According to r2SCAN+U and HSE06, ZnNiMnO4 [P4_122, No. 91] has a maximum thickness-shear electromechanical coupling coefficient k² of 0.0 %, a highest e31,f under substrate clamping of 0.01 C/m2 and a maximum energy harvesting figure of merit of 0 GPa.